DFT results

At the DFT (LDA) level, NiCuAl (F-43m) shows a density of states within about 0.2 eV of the Fermi energy of 0.498 states/eV per atom and a mean Fermi speed of 6.940 10⁵ m/s.